* rutile VO2 [P42/mnm]: r2SCAN net moment 0.33 μB/atom
* NbVCN [P6̄m2, #187]: optB88-vdW net moment 0.13 μB/atom
* Rb₂CrF₅ (rubidium chromium fluoride) [P4/mmm, #123]: rMGGAC net moment 0.00 μB/atom
* MnZn₂CoSe₄ (manganese zinc cobalt selenide) [P4̄2m, #111], +1.5% [001] uniaxial strain: HSE06 net moment 1.00 μB/atom